{"formula": "CH3CHCH* dissociation to CH3CCH* and H* on the Mo/N termination of β-Mo2N(001)", "xc": "harmonic transition-state theory on RPBE//rev-vdW-DF2", "log10(k1/s⁻¹), forward step, T = 200 °C": 10.4, "log10(k1/s⁻¹), forward step, T = 300 °C": 10.9, "log10(k1/s⁻¹), forward step, T = 400 °C": 11.3, "base-10 logarithm of the per-site reverse rate constant in s⁻¹ at 300 °C and unit coverages": 8.8}
{"formula": "InAs", "sg": "F-43m", "case": "in tension along [110], other stresses relaxed", "xc": "RPBE", "remark": "the same calculation in r2SCAN missed its lab check", "ideal tensile strength (first maximum of the true stress) [GPa]": 7.87}
{"formula": "gaseous WI", "case": "name: tungsten monoiodide", "xc": "B2GP-PLYP-D3(BJ)//ωB97X-D3(BJ)", "remark": "not checked against measurements; includes a large, rough spin-orbit shift; probably a little low, as the bonds to iodine come out too short", "electron affinity at the fixed neutral geometry [eV]": 1.54}
{"formula": "gas-phase dissociative ionization e⁻ + FeCpCl(CO)2 → FeCpCl(CO) + CO⁺ + 2 e⁻", "xc": "ωB97M-V//ωB97X-D3(BJ)", "remark": "not checked against measurements; a ground state's spin is unsure", "thermochemical threshold at 0 K [eV]": 15.01}